## LaAg2 [Imma]
r2SCAN meta-GGA results
volume: 24.3 Å³/atom

## Ru5Cu2Al3 [P2/m], at 5 GPa
DFT (PBEsol) results
volume: 12.7 Å³/atom